r2SCAN run on NbSn2PtS8 in P2/m finished: near-Fermi-level density of states (DOS, window half-width ≈ 0.4 eV) = 0.274 states/eV per atom
HSE06 run on Sc2Mn2RuSn in C2/m finished: near-Fermi-level density of states (DOS, window half-width ≈ 0.4 eV) = 0.381 states/eV per atom, spin polarization near EF = -31.56 %, largest local spin magnetic moment μ_spin = 4.210 μB, energy relative to the composition-weighted average of Sc2Ru3Sn and Sc2Mn3Sn in their P-3m1 forms = 0.679 meV atom⁻¹
HSE12+SOC run on YRh in P21/m finished: near-Fermi-level density of states (DOS, window half-width ≈ 0.4 eV) = 0.271 states/eV per atom
BEEF-vdW run on TaNbSe in P4/nmm finished: near-Fermi-level density of states (DOS, window half-width ≈ 0.4 eV) = 0.617 states/eV per atom, energy relative to the composition-weighted average of Ta2Se and Nb2Se in their P4/nmm forms = -37.95 meV atom⁻¹